Calculated properties

- gaseous NH2Cl, name: chloroamine: G0W0@ωB97X-D3(BJ)//ωB97X-D3(BJ) (remark: not checked against measurements) negative of the energy of occupied level 6 relative to vacuum, counted from the highest, degenerate levels grouped 24.3 eV, negative of the energy of occupied level 7 relative to vacuum, counted from the highest, degenerate levels grouped 29.6 eV